crystal & symmetry & case & method & result & observed \\
\hline
beta-O & R-3m & at 0.5 GPa & r2SCAN+D3(BJ)+SOC & calculated band gap 2.28 eV & - \\
wurtzite ZnSe & - & - & GLLB-SC & hole mass (harmonic mean over directions) 0.292 m_e & ZnSe (zincblende, F-43m): hole mass 0.6 m_e (300 K) \\
Zr2CoAs2 & P63/mmc & - & optB88-vdW+SOC & density of states within about 0.2 eV of the Fermi level 0.558 states/eV per atom; largest spin moment on one atom 0.479 μB; largest orbital moment on one atom, in size 0.012 μB & - \\
Mg2AuInS4 & I-42m & +3% biaxial strain in the (001) plane, other dimensions held & DFT-r2SCAN & energy relative to the unstrained cell 16.56 meV/atom; mean in-plane stress, positive in tension 3.625 GPa & - \\